Calculated properties

| Crystal | Space group | System | Method | Remark | Result |
|---|---|---|---|---|---|
| In-Ga-Zn oxide (amorphous, 1:4:1 metal atomic ratio) | - | O atom (bonded to 2 In and 1 Ga; 3.67 Å from the defect) at interstitial H (charge +1; as a hydroxyl; nearest metals Zn at 2.4 Å, In at 2.7 Å, In at 2.8 Å, Zn at 2.9 Å and Ga at 3.2 Å) | HSE06 on r²SCAN geometries | such values missed their lab check; a learned potential made the glass | oxygen-17 quadrupolar coupling C_Q 3.58 MHz |
| α-quartz SiO₂(0001) surface with 9.7 geminal OH groups per nm² | - | etch step (*O)SiCl3 + HCl(g) + H2O(g) → *OH + H2O(g) + SiCl4(g) (HCl breaking the last Si-O back bond, with H2O as the proton's relay; once the site has reacted with 1 HCl), in-plane cell area of 1.44 nm² | r²SCAN+rVV10 | not checked against measurements; a proton is already shared or passed in the adsorbed state | E(slab with both reactants co-adsorbed) − E(slab) − ΣE(isolated molecules) -1.18 eV |
| Ru | P63/mmc | in shear on (11-22) along [-1-123], other stresses relaxed | r²SCAN | past the first instability in r2SCAN | shortest Ru–Ru bond length at peak stress among bonds present in the unstrained crystal 2.59 Å; maximum Ru-Ru distance at maximum stress among pairs that are neighbors at zero strain 2.87 Å |
| cubic Al | Fm3̄m, No. 225 | K diffusion by exchange with a vacancy, substituting for Al, as a complex with a vacant Al site | r²SCAN | not checked against measurements | barrier to long-range 3D migration 1.00 eV; maximum saddle-point energy of the dopant-moving jumps, with the lowest dopant–vacancy pair as zero 1.00 eV; impurity–vacancy binding energy (positive if attractive) 0.86 eV |
| hydroxylated monoclinic ZrO2(-111), with 4.5 bridging OH per nm² | - | surface Zr atom (bonded to 6 O, and to C of the adsorbate; 1.6 Å below the adsorbate-free surface's top heavy atom) beside intact adsorbed pyrrole, coverage 0.75 per nm² | r²SCAN+rVV10 | - | minimum Zr–O bond length 2.01 Å; max. Zr-O bond distance 2.33 Å; Zr–C bond length to the adsorbate 2.88 Å |
| alpha-Al₂O₃ | - | C-vacancy pair (C_{Al}–V_{Al}), charge +2, spin 2, about C1 symmetry, nucleus: O with 4 Al at 1.87 to 1.99 Å, 9.97 Å from the atom with the most spin | HSE | the ground state is unsure | isotropic hyperfine parameter a for ¹⁷O -6.67 MHz; anisotropic ¹⁷O hyperfine coupling constant b (A∥ = a + 2b) -5.86 MHz; eQV_zz/h at the ¹⁷O nucleus 3.22 MHz; asymmetry parameter η 0.62; local spin population from Voronoi analysis 0.133 electrons; site-projected net spin of s character (PAW sphere) 0.004 electrons |
| cubic MgO | Fm3̄m, No. 225 | Os replacing Mg (Os_{Mg}), spin magnetic moments of 2 and 1 μB in charge states +2 and +1, respectively | HSE | - | mass-weighted displacement ΔQ between charge states +2 and +1 1.04 amu^½ Å; largest shift in atomic position between the relaxed +2 and +1 charge states 0.10 Å |
| a-GeS₂ | - | reaction S-S + CH3OH → S-OCH3 + H-S of one molecule with one S-S bond, typical homopolar bond of 2.05 Å, target S with 1 S and 1 Ge neighbours, departing S with 1 S and 1 Ge neighbours, making 93° with the bond | r²SCAN+rVV10 | a learned potential made the glass; the highest of 2 saddles | zero-point vibrational energy (ZPVE) correction to the saddle-point energy relative to the free molecule and the gas-free glass -0.05 eV |
| the gas-phase abstraction MoCp2Cl2 + SiCl3 → MoCp2Cl + SiCl4 | - | - | PBE0-D3(BJ)//ωB97X-D3(BJ) | the same calculation in ωB97M-V missed its lab check on transition metals' reaction enthalpies | enthalpy of reaction at 298 K -163.2 kJ/mol |
| baddeleyite-type HfO₂ | - | Si-Ti pair (Si_{Hf}–Ti_{Hf}), charge 0, atom: O with 1 Si at 1.69 Å and 2 Hf at 2.31 to 2.37 Å, 1.7 Å from the defect | r²SCAN | - | QTAIM atomic charge of O in the ground state -1.50 e; Δq_Bader(O) relative to the pristine bulk -0.15 e |
| gaseous MgH(vinyl) | - | name: hydrido(vinyl)magnesium | binary-encounter-Bethe (BEB) theory on Hartree-Fock orbitals with an ωB97M-V threshold | this method missed its lab check | peak electron-impact total ionization cross section (TICS) 8.75 Å² |
| clean C54-TiSi₂(001) | - | surface Ti atom (bonded to 7 Si, and to F of the adsorbate; 0.1 Å above the adsorbate-free surface's top heavy atom) beside reacted SF4 (split into S (on Si and Ti), 3 × F (on Ti) and F (on Si and Ti)), coverage = 0.64/nm2 | PBEsol ΔSCF on r²SCAN+rVV10 geometries | its lab check passed, but had no case like this; the thin slab distorts; the surface is metastable, as it has a lower form; other products may be lower | XPS chemical shift of Ti 2p3/2 from the substrate component 1.09 eV |
| cubic Y2O3 | Ia-3 | Ni on Y's site, on the Y site with 6 O neighbours at a mean 2.28 Å, net spin 1 μB at charge -2 and 0 μB at charge -3, in a metastable form at charge -3 | HISS | it has rearranged away from the named sites; a lower electronic state was found; one charge would lose its carrier to a band | mass-weighted displacement ΔQ between charge states -2 and -3 5.39 amu^½ Å; largest shift in atomic position between the relaxed -2 and -3 charge states 0.62 Å |
| a-InGaO (In:Ga = 1:1) | - | Ga atom (bonded to 4 O; 2.93 Å from the defect) at an O vacancy (charge +2; the missing O was bonded to 1 In and 2 Ga; nearest metals Ga at 1.8 Å, In at 1.9 Å, Ga at 2.9 Å, Ga at 3.2 Å and In at 3.7 Å) | r²SCAN | such values missed their lab check; a learned potential made the glass | quadrupole interaction constant C_Q of the ⁷¹Ga nucleus -13.3 MHz; electric field gradient asymmetry parameter 0.48 |
| zircon-type HfSiO₄ | - | B-Si pair (B_{Si}–Si_{Hf}), charge -2, spin 1/2, about Cs symmetry, nucleus: Si with 3 O at 1.75 to 1.80 Å, part of the defect and with the most spin | DD-PBE0 on HSE06 geometries | the isotropic part lacks core polarization | isotropic part of the ²⁹Si hyperfine tensor -2539 MHz; ²⁹Si anisotropic HFCC A_aniso (A∥ = A_iso + 2A_aniso) -50.2 MHz |
| interstitial O close to the interface of Al₂O₃ on the As-terminated (001) surface of In₀.₅Ga₀.₅As | - | 2.9 Å into the amorphous Al2O3 from interface 1, the upper As-terminated (001) face of In0.5Ga0.5As against Al2O3, bonded to 3 Al at charge -2, Fermi level at the VBM of In0.5Ga0.5As, against O2 molecules | r²SCAN | one site in one model; includes a wider rearrangement of the stack; the defect moves or rebonds away from this site; not converged with the cell's size; not checked against measurements | E_f (q = -2) -3.00 eV |
| amorphous In-Zn oxide (In:Zn = 1:5) | - | O atom (bonded to 1 In and 3 Zn; 3.44 Å from the defect) at an O vacancy with one H 2.7 Å away (charge -1; as H on metal; the missing O was bonded to 4 Zn; the metals nearest to the vacant site are Zn at 1.6 Å, Zn at 1.7 Å, Zn at 1.7 Å, Zn at 2.8 Å and Zn at 3.1 Å) | LAK on r²SCAN geometries | such values missed their lab check; a learned potential made the glass; metals trap two of the electrons, and in HSE06 such forms are almost never as stable as charge +1 | oxygen-17 quadrupolar coupling C_Q 1.81 MHz |
| h-BN | P63/mmc | C on B's site next to C on N's site, at the measured lattice, charge -1, spin 1/2, about C2v symmetry | PBEsol on HSE06 geometries | - | integrated spin density summed over all B sites 0.59 electrons; integrated spin density summed over all C sites 0.33 electrons; integrated spin density summed over all N sites 0.09 electrons |
| Ir(111) with 0.25 ML of O in fcc hollows, (2×2) | - | band of the C-C stretch of CH2 bonded to C and Ir (one mode per cell) at the reacting site after the step Ru(EtCp)2 → C14H17Ru* + H* (Ru(EtCp)2 dissociates at a C-H bond of an ethyl's CH3), simulation cell of 1.0 nm² | rev-vdW-DF2 | not checked against measurements; the product may have lower forms | infrared intensity per cell for polarization perpendicular to the surface 0.3 km/mol |
| cubic Ta | Im3̄m, No. 229 | H interstitial at the 1/2⟨111⟩ screw dislocation, slip vector 1/2⟨111⟩, line sense along ⟨111⟩, one defect per 8.5 Å of dislocation length | r²SCAN on PBEsol geometries | this method missed its lab check; only the best place tried, as it's hardly bound or is repelled | Eb to the dislocation, positive if attractive -0.02 eV |
| β-Ga₂O₃ | - | C-H pair (C_{O}–Hᵢ), oxygen site having 3 gallium neighbours, mean distance 1.91 Å, excess of spin-up over spin-down worth 1 μB at charge +2 and 0 μB at charge +1, charge +1 relaxed to a metastable form | r²SCAN | it has rearranged away from the named sites; one charge is never the lowest (negative U); such barriers missed their lab check, and real ones can be far lower | Marcus barrier for conduction-band electron capture by the +2 charge state 0.02 eV |
| In-Ga-Zn oxide (amorphous, 1:3:6 metal atomic ratio) | - | Zn atom (bonded to 4 O at 1.96 to 2.02 Å), no defects, quench #5 | LAK on r²SCAN geometries | such values missed their lab check; a learned potential made the glass | ⁶⁷Zn quadrupole coupling constant (C_Q) 5.9 MHz |
| Ga3AlP4 | P-43m | C on Al's site, an ordered alloy, with the pure elements as reservoirs | rev-vdW-DF2 with HSE06 band edges | not checked against measurements | formation energy with the Fermi level at midgap 4.49 eV; preferred defect charge q with the electron chemical potential at mid-gap 1 e |
| In-Ga-Zn oxide (amorphous, 2:1:1 metal atomic ratio) | - | hydroxyl's O at interstitial H (charge -1; with two electrons trapped on metals) | HSE06 ΔSCF on r²SCAN geometries | a learned potential made the glass; without the cell's charged background, about 0.2 eV higher per unit of positive charge; most sites may ionize in a larger cell; some sites aren't minima in HSE06; most sites include a lasting rearrangement of the glass; most sites are probably less stable than at charge +1 | average O 1s chemical shift from the mean oxygen binding energy in the defect-free film (33 sites) 1.09 eV; XPS binding-energy shift of O 1s from the oxygen average in the defect-free film (lowest value among 33 sites) 0.00 eV; Eb(O 1s, highest of 33 sites) − Eb(O 1s, defect-free film mean) 2.52 eV; mean core-level binding-energy shift ΔEB of O 1s (6 sites bonded to 2 In and 1 Zn, zero at the O average of the defect-free film) 1.16 eV |
| an As dangling bond (backed by two Ga) near the interface of Al2O3 on As-terminated GaAs(001) | - | 0.7 Å into the GaAs from interface 1, the upper As-terminated (001) face of GaAs against Al2O3, total charge 0, reaction: among the atoms of As-H + H2O, a step that breaks As-H and O-H and forms As-As, Al-O and H-H | r²SCAN + transition-state theory with a kT/h prefactor | one path at one site in one model; a more direct path may be much lower; not checked against measurements | log10 of the zero-point-energy-corrected forward reaction frequency in Hz (s⁻¹) at 125 °C 10.6; log10 of the zero-point-energy-corrected forward reaction frequency in Hz (s⁻¹) at 400 °C 11.8; log10 kr (s⁻¹, ZPE-corrected, T = 125 °C) 0.5; log10 kr (s⁻¹, ZPE-corrected, T = 400 °C) 5.8 |
| ZB InP | - | C-P pair (C_{P}–P_{In}), lowest formation energy configuration for each q | HSE | - | (0/-) level relative to the valence band maximum 1.32 eV; pressure coefficient of the (0/-1) charge transition level with respect to the valence band edge 57 meV/GPa; pressure dependence of the (0/-1) level depth below EC, d(EC − ET)/dP 31 meV/GPa |
| initially bare monoclinic WO3(001), after replacing 5.5 O per nm² by 2 Br each | - | 1.08 nm² cell | r²SCAN+rVV10 | a rebuilt layer, which a real surface needn't reach | mean net atomic charge (Bader) of added Br with 1 W neighbors -0.37 e; average Br-W distance for added Br with 1 bonded W neighbors 2.457 Å |
| VSi2 | P6222 | C migration by the interstitial mechanism | r²SCAN | not checked against measurements; reaching this path from the most stable site may cost more; by separate channels that join only at a higher energy | diffusion barrier in the (001) plane without zero-point correction 1.16 eV; zero-point-corrected activation energy for migration in the (001) plane 1.15 eV |
| adsorbate-free cubic-phase TaN(100) with structural distortion | - | O atom (bonded to H and C, and to Ta of the surface) of intact adsorbed EtCOOH, coverage = 0.65/nm2 | r²SCAN ΔSCF on r²SCAN+rVV10 geometries | its lab check passed, but had no case like this; the thin slab distorts; the surface is metastable, as it has a lower form; the slab is probably too thin, so it may be 0.4 eV off; at best metastable, as a reacted form is lower | binding energy of the O 1s photoemission line (zero at the Fermi level, calibrated using one measured line) 533.73 eV |
| diffusion of the pair of substitutional P and a vacancy on Cu sites along the Σ5 (310)[001] symmetric tilt grain boundary in θ-CuAl2 | - | - | r²SCAN | not checked against measurements | segregation energy of the defect from the CuAl₂ lattice interior (negative = trapped at the boundary) -0.66 eV |
| amorphous In₂O₃ | - | random O atom, defects: none | r²SCAN with half a core hole | such values missed their lab check; a learned potential made the glass | O K-edge XAS centroid (528–548 eV, 1 eV broadening, calibrated to the measured ZnO peak, averaged over 56 sites) 538.35 eV; center of gravity of the O K-edge absorption spectrum between 528 and 548 eV (broadened by 1 eV, calibrated against the measured peak of ZnO, lowest of 56 sites) 537.79 eV; centre of gravity of the oxygen K-edge X-ray absorption from 528 to 548 eV, with 1 eV broadening and the energy scale set by the measured ZnO peak, largest of 56 site values 538.74 eV; 1σ spread of the O K-edge absorption centroid over 56 sites 0.24 eV; O K-edge XAS centroid (528–548 eV, 1 eV broadening, calibrated to the measured ZnO peak, averaged over the 19 O sites bonded to 3 In) 538.36 eV; O K-edge XAS centroid (528–548 eV, 1 eV broadening, calibrated to the measured ZnO peak, averaged over the 37 O sites bonded to 4 In) 538.35 eV |
| β-Ga₂O₃ (C2/m) with 4.17% P occupancy of the Ga sublattice (N_P = 1.6×10²¹ cm⁻³) | - | neutral charge state, periodic dopant images, 4 O nearest neighbours, cell held at the pristine r2SCAN lattice, point symmetry m (Cs) | r²SCAN | not checked against measurements; another form is close in energy, and other methods may prefer it | relaxed-cell strain along a -0.259 %; linear strain along b after variable-cell relaxation -0.331 %; linear strain along the a×b direction for a fully relaxed cell 1.254 %; linear lattice strain per unit dopant concentration 1.39 Å3; calculated strain-induced band-gap shift (dopant lattice strain only) -0.068 eV |